Computed values

## Ge<sub>3</sub>Si<sub>5</sub> (Amm2)
PW91 results
remark: doubtful: it includes the strain energy of another functional's geometry
heat of formation: 0.03 eV per atom

## VSnS<sub>4</sub> (P2/m)
PBE+D3(BJ) results
heat of formation: -0.66 eV per atom